DFT results

Crystal & Space group & Functional & Result \\
\hline
tetragonal Nb$_4$VSi$_3$ & I4/mcm & r²SCAN & density 6.87 g/cm3; formation energy ΔE$_{cp}$ relative to the most competing phases 10 meV/atom; crystal binding energy relative to isolated atoms 6.26 eV/atom; N(E$_F$) 0.41 per eV per atom \\
triclinic Cs$_7$TlSbTe$_4$F$_{23}$ & P1 & r²SCAN+rVV10 & density 4.66 g/cm3; formation energy ΔE$_{cp}$ relative to the most competing phases 92 meV/atom; crystal binding energy relative to isolated atoms 3.66 eV/atom \\
cubic Rh$_4$In$_3$Bi & Im$\bar{3}$m & r²SCAN+rVV10 & density 11.75 g/cm3; formation energy ΔE$_{cp}$ relative to the most competing phases 152 meV/atom; crystal binding energy relative to isolated atoms 4.52 eV/atom; N(E$_F$) 0.72 per eV per atom \\
hexagonal Ba$_6$CuSb$_2$ & P$\bar{6}$2m & r²SCAN & density 4.98 g/cm3; formation energy ΔE$_{cp}$ relative to the most competing phases 91 meV/atom; crystal binding energy relative to isolated atoms 3.02 eV/atom; N(E$_F$) 0.28 per eV per atom \\